Simulation summary

1. hafnium germanate (HfGeO$_{4}$) (Cmmm): PBEsol maximum distance from Ge to its first-shell neighbors 1.954 Å
2. LiCuS2 (Pnnm), -3% biaxial strain in the (010) plane: HSE06 computed band gap 0.9 eV
3. Sn$_{6}$SSe$_{3}$Te$_{2}$ (C2/m), +1.2% (001) biaxial strain: r2SCAN lattice parameter a 19.08 Å, b-axis lattice constant 4.370 Å, cell parameter along the c axis 8.583 Å, density ρ 5.922 g/cm3, mean nearest-neighbour distance 2.999 Å, minimum first-shell distance around Te 3.083 Å
4. nickel monoaluminide (NiAl) (P2$_{1}$3): LDA (remark: doubtful: it includes the strain energy of another functional's geometry) E$_{f}$ -0.6 eV per atom; vs experimental value: NiAl (β, Pm-3m): formation enthalpy -118.5 kJ/mol